Ti2Al2CN (Imm2)
functional: PET-MAD-S 1.6 (machine-learned potential)
shear modulus (VRH average): 109.0 GPa
E_Hill: 268.8 GPa